Computed values

Ti7Al13(011) slab (Pmmm, No. 47)
functional: r2SCAN
specific surface energy: 1.93 J/m^2